Calculated properties

ferroelectric orthorhombic HfO2, silicon substituting for hafnium adjacent to titanium substituting for hafnium (Si_{Hf}–Ti_{Hf}), charge +1, spin 1/2, about C1 symmetry, nucleus: Hf with 7 O at 2.08 to 2.25 Å, 3.64 Å from the atom with the most spin
functional: r2SCAN on HSE06 geometries
remark: a lower, rearranged state exists; the electron may be partly the host's own
Voronoi spin population of the atom: -0.001 electrons

w-AlN, vanadium substituting for aluminum, charge -1, spin 3/2, about C1 symmetry, nucleus: V with 4 N at 2.06 to 2.11 Å, part of the defect and with the most spin
functional: r2SCAN on HSE06 geometries
Voronoi spin population of the atom: 2.508 electrons

monoclinic ZrO2, hafnium substituting for zirconium adjacent to titanium substituting for zirconium (Hf_{Zr}–Ti_{Zr}), charge -1, spin 1/2, about C1 symmetry, nucleus: Zr with 7 O at 2.06 to 2.29 Å, 3.43 Å from the atom with the most spin
functional: DD-PBE0 on HSE06 geometries
Voronoi spin population of the atom: 0.004 electrons

diamond cubic Si, bismuth at a substitutional site adjacent to selenium at a substitutional site (Bi_{Si}–Se_{Si}), charge 0, spin 1/2, about C3v symmetry, nucleus: Bi with 3 Si at 2.62 to 2.63 Å and 1 Se at 3.16 Å, part of the defect, 3.86 Å from the atom with the most spin
functional: r2SCAN on HSE06 geometries
remark: probably depends on the cell's size
Voronoi spin population of the atom: 0.006 electrons

diamond-cubic Ge (Fd-3m), As on Ge's site next to a vacancy of Ge, at the measured lattice, charge -2, spin 1/2, about Cs symmetry, nucleus: Ge with 4 Ge at 2.46 to 2.53 Å, 2.53 Å from the atom with the most spin, mean of 2 alike
functional: HSE06 hybrid DFT
remark: probably depends on the cell's size; sensitive to the k-mesh
Voronoi spin population of the atom: 0.068 electrons
net s-electron spin within the atom's projector augmented-wave sphere: 0.008 electrons
site-projected net spin of p character (PAW sphere): 0.032 electrons
atomic d spin population ρd (PAW sphere): 0.002 electrons

4H-SiC (P63mc), Al on Si's site next to Si on C's site, 4H polytype, charge 0, spin 1/2, on the quasi-cubic site of C and the quasi-cubic site of Si, about C3v symmetry, nucleus: Si with 4 C at 1.90 Å, 3.2 Å from the atom with the most spin
functional: PBEsol on HSE06 geometries
Voronoi spin population of the atom: 0.004 electrons

hexagonal La2O3 (P-3m1), Zr on La's site next to a vacancy of O, charge +2, spin 1/2, on the O site with 4 La at a mean 2.39 Å, about C3v symmetry, nucleus: La with 7 O at 2.37 to 2.72 Å, 3.92 Å from the atom with the most spin, mean of 3 alike
functional: r2SCAN on HSE06 geometries
Voronoi spin population of the atom: 0.002 electrons

zinc-blende SiGe (F-43m), Ni on Si's site, an ordered alloy, charge +1, spin 1/2, about C3v symmetry, nucleus: Si with 4 Ge at 2.39 to 2.41 Å, 3.94 Å from the atom with the most spin, mean of 3 alike
functional: DD-PBE0 on HSE06 geometries
remark: sensitive to the k-mesh
Voronoi spin population of the atom: 0.032 electrons

rutile TiO2, tungsten substituting for titanium (W_{Ti}), charge 0, spin 1, about Cs symmetry, nucleus: Ti with 6 O at 1.99 to 2.06 Å, with the most spin
functional: DD-PBE0 on HSE06 geometries
Voronoi spin population of the atom: 0.625 electrons

beta-Si3N4 (No. 176), interstitial silver (Ag_{i}), charge -2, spin 1/2, about Cs symmetry, nucleus: Si with 4 N at 1.69 to 1.75 Å, 3.2 Å from the atom with the most spin, mean of 2 alike
functional: DD-PBE0 on HSE06 geometries
remark: this charge is never the stable one
Voronoi spin population of the atom: 0.009 electrons

3C-GaP, arsenic substituting for gallium (As_{Ga}), charge -1, spin 1/2, about C3v symmetry, nucleus: P with 4 Ga at 2.35 to 2.36 Å, 5.39 Å from the atom with the most spin, mean of 3 alike
functional: r2SCAN on HSE06 geometries
Voronoi spin population of the atom: 0.012 electrons

bixbyite In2O3, gallium substituting for indium adjacent to nitrogen substituting for oxygen (Ga_{In}–N_{O}), charge 0, spin 1/2, on the In site with 6 O at a mean 2.19 Å, about C1 symmetry, nucleus: In with 5 O at 2.15 to 2.23 Å and 1 N at 2.18 Å, 2.18 Å from the atom with the most spin
functional: HSE06 hybrid DFT
Voronoi spin population of the atom: -0.007 electrons
net s-electron spin within the atom's projector augmented-wave sphere: -0.007 electrons
site-projected net spin of p character (PAW sphere): -0.006 electrons
atomic d spin population ρd (PAW sphere): 0.001 electrons

cubic BN, magnesium substituting for boron adjacent to magnesium substituting for boron (Mg_{B}–Mg_{B}), charge 0, spin 1, about C2v symmetry, nucleus: B with 4 N at 1.47 to 1.59 Å, 1.47 Å from the atom with the most spin, mean of 2 alike
functional: HSE06 hybrid DFT
remark: probably depends on the cell's size
Voronoi spin population of the atom: -0.007 electrons
net s-electron spin within the atom's projector augmented-wave sphere: -0.004 electrons
site-projected net spin of p character (PAW sphere): -0.013 electrons

ordered Hf0.5Zr0.5O2 (No. 7), lanthanum substituting for zirconium adjacent to lanthanum substituting for zirconium (La_{Zr}–La_{Zr}), polar orthorhombic phase, Hf and Zr in alternate (001) planes, charge -1, spin 1/2, about C1 symmetry, nucleus: Hf with 7 O at 2.00 to 2.36 Å, 2.08 Å from the atom with the most spin
functional: HSE06 hybrid DFT
remark: this charge is never the stable one
Voronoi spin population of the atom: -0.011 electrons
net s-electron spin within the atom's projector augmented-wave sphere: -0.001 electrons
site-projected net spin of p character (PAW sphere): -0.001 electrons
atomic d spin population ρd (PAW sphere): -0.011 electrons

tetragonal SrTiO3, cobalt substituting for titanium (Co_{Ti}), charge -1, spin 2, about C1 symmetry, nucleus: Ti with 6 O at 1.88 to 2.05 Å, 3.89 Å from the atom with the most spin
functional: r2SCAN on HSE06 geometries
remark: the ground state is unsure; some of the distortion may be the host's own
Voronoi spin population of the atom: 0.013 electrons

ZB GaAs, iridium substituting for gallium (Ir_{Ga}), charge 0, spin 1, about Cs symmetry, nucleus: Ga with 4 As at 2.45 to 2.46 Å, 4.01 Å from the atom with the most spin, mean of 2 alike
functional: PBEsol on HSE06 geometries
remark: the ground state is unsure
Voronoi spin population of the atom: 0.030 electrons

HfSiO4 (I41/amd), B on Si's site next to P on Si's site, charge -1, spin 1/2, about C1 symmetry, nucleus: Hf with 8 O at 2.11 to 2.27 Å, 3.48 Å from the atom with the most spin
functional: HSE06 hybrid DFT
remark: this charge is never the stable one
Voronoi spin population of the atom: 0.007 electrons
atomic d spin population ρd (PAW sphere): 0.007 electrons

cubic Y2O3, germanium substituting for yttrium (Ge_{Y}), charge 0, spin 1/2, on the Y site with 6 O at a mean 2.28 Å, about C3 symmetry, nucleus: Y with 6 O at 2.18 to 2.36 Å, 4.22 Å from the atom with the most spin, mean of 3 alike
functional: r2SCAN on HSE06 geometries
remark: this charge is never the stable one
Voronoi spin population of the atom: 0.001 electrons

α-Al2O3 (R-3c), Mg on Al's site next to interstitial Cu, charge -1, spin 1/2, about C3 symmetry, nucleus: O with 4 Al at 1.81 to 2.00 Å, 4.38 Å from the atom with the most spin, mean of 3 alike
functional: r2SCAN on HSE06 geometries
remark: this charge is never the stable one
Voronoi spin population of the atom: 0.005 electrons

alpha-quartz SiO2, hafnium substituting for silicon adjacent to tin substituting for silicon (Hf_{Si}–Sn_{Si}), charge -1, spin 1/2, about C1 symmetry, nucleus: Sn with 4 O at 1.99 to 2.06 Å, part of the defect and with the most spin
functional: PBEsol on HSE06 geometries
remark: a lower, rearranged state exists
Voronoi spin population of the atom: 0.420 electrons

cubic C (No. 227), sulfur at a substitutional site adjacent to sulfur at a substitutional site (S_{C}–S_{C}), charge +1, spin 1/2, about C2h symmetry, nucleus: C with 4 C at 1.53 to 1.57 Å, 2.55 Å from the atom with the most spin, mean of 4 alike
functional: r2SCAN on HSE06 geometries
Voronoi spin population of the atom: 0.004 electrons